Calculated properties

Within r²SCAN, In8NiCa2 [P4/mmm] is found to have an absorption of a small sphere in water (400 to 700 nm) of 12 μm²/μm³ and an absorption of a small sphere in water (700 to 1350 nm) of 2.7 μm²/μm³.

U3HgCs2S8 [Cm] was studied in r2SCAN+rVV10, where its band centre from the Fermi level (filled shells, U 5f) equals -1.33 eV, its electrons per atom (filled shells, S 3p) equals 4.5 and its band centre from the Fermi level (filled shells, S 3p) equals -2.63 eV.

Within r²SCAN, SnIn5SrBa4 [P-6m2] is found to have a states at the Fermi level per eV per atom of its element (Ba 5d) of 0.30, a states at the Fermi level per eV per atom of its element (Sr 4d) of 0.14, a states at the Fermi level per eV per atom of its element (In 5s) of 0.020, a states at the Fermi level per eV per atom of its element (In 5p) of 0.27, a states at the Fermi level per eV per atom of its element (Sn 5s) of 0.005 and a states at the Fermi level per eV per atom of its element (Sn 5p) of 0.43.

RhNa2RbH6 [P-3m1] was studied in r²SCAN, where its distance to the next valence band equals 0.00 eV.

Within r²SCAN, AuNi3Hf2 [P4mm] is found to have a nearest neighbours (Hf–Ni) of 2.58 Å, a nearest neighbours (Ni–Ni) of 2.63 Å and a nearest neighbours (Ni–Au) of 2.77 Å.

Within r2SCAN+U+rVV10, Rb3Ag2NiBr9 [P-3m1] is found to have a states at the Fermi level per eV per atom of its element (Ag 4d) of 0.46, a states at the Fermi level per eV per atom of its element (Ni 3d) of 0.12 and a states at the Fermi level per eV per atom of its element (Br 4p) of 0.28.

Within r²SCAN, SnZn2Ag5 [Immm] is found to have a width of hyperbolic range of 0.00 eV and a mean interband ε2 from 800 to 2500 nm of 44.

Within r²SCAN, Al3Pt2Ca2 [C2/m] is found to have a states at Fermi level with spin-orbit coupling of 0.32 per eV per atom and a cohesive energy with spin-orbit coupling of 4.56 eV/atom.

Sn2NdLi [Cmcm] was studied in r²SCAN, where its mean Bader charge (Li) equals 0.82 e, its mean Bader charge (Nd) equals 1.43 e and its mean Bader charge (Sn) equals -1.13 e.

Sn-119 Moessbauer spectrometry of chalcopyrite-type SnZnSb2 was studied in r2SCAN+rVV10, where its isomer shift against CaSnO3 or SnO2 (Sn) equals 1.96 mm/s, its quadrupole splitting (Sn) equals -0.04 mm/s, its field gradient Vzz (Sn) equals 0.48 ×10²¹ V/m² and its field gradient's asymmetry (Sn) equals 0.00.

Within r2SCAN+rVV10, PmTlGeBr6 [P312] (remark: 4f levels left out) is found to have a calculated band gap of 3.36 eV.

Within r²SCAN, InZn5Ba12 [Immm] is found to have a volume of 44.2 Å³ per atom.

Within r2SCAN+rVV10, Tl2TmYSe4 [P2/m] is found to have a volume of 28.1 Å³ per atom.

BaTeSe3 [Pnma] was studied in r2SCAN+rVV10, where its elastic constant (C11) equals 39.9 GPa, its elastic constant (C12) equals 12.0 GPa, its elastic constant (C13) equals 22.3 GPa, its elastic constant (C22) equals 67.1 GPa, its elastic constant (C23) equals 19.8 GPa and its elastic constant (C33) equals 49.7 GPa.

Within r²SCAN, AlZnLa3S7 [P6_3] is found to have a gap slope with pressure of -41.5 meV/GPa, a calculated gap slope with log volume of 2.40 eV, a calculated least direct gap slope with log volume of 2.35 eV and a hydrostatic bulk modulus of 57.7 GPa.

Within r²SCAN, Zn3Ag4MgSr2 [P-4m2] is found to have a formation energy of -0.21 eV per atom.

Within r²SCAN, Ga16Pd3Sc4 [P4/mmm] is found to have a field gradient Vzz (Sc) of 1.54 ×10²¹ V/m², a field gradient's asymmetry (Sc) of 0.31, a quadrupole coupling size (Sc) of 8.17 MHz and a highest NQR line (Sc) of 1.73 MHz.

Within r²SCAN, GaAuSr2N [P2_1/m] is found to have a unscreened plasma energy of free electrons of 2.83 eV, a least unscreened plasma energy over polarisations of 1.74 eV, a lowest plasmon of 10.23 eV, a sunlight absorbed by an opaque piece of 57 %, a daylight through a 10 nm film of 66 % and a width of hyperbolic range of 0.64 eV.

Within r2SCAN+rVV10, C14H8N6O2 [P2_1/c] is found to have a mean Bader basin volume (C) of 9.0 Å³, a mean Bader basin volume (H) of 6.0 Å³, a mean Bader basin volume (O) of 13.2 Å³ and a mean Bader basin volume (N) of 15.0 Å³.

Ta2BaF11 [Ibam] was studied in r²SCAN, where its states at the Fermi level equals 0.067 per eV per atom.

NiMn2Fe3P6O24 [P1] was studied in HSE06, where its calculated least direct gap equals 1.42 eV.

Within r²SCAN, HfTaSi2As2 [P4mm] is found to have a colour CIELAB (L*) of 73, a colour CIELAB (a*) of -1, a colour CIELAB (b*) of -5 and a colour CIELAB (C*) of 5.

Within r²SCAN, ZrTi2Ni9 [R3m] is found to have a states at the Fermi level per eV per atom of its element (Zr 4d) of 0.15, a states at the Fermi level per eV per atom of its element (Ti 3d) of 0.23 and a states at the Fermi level per eV per atom of its element (Ni 3d) of 0.24.

Within r²SCAN, LaGe [Cmcm] is found to have a mean Bader basin volume (La) of 25.8 Å³ and a mean Bader basin volume (Ge) of 28.3 Å³.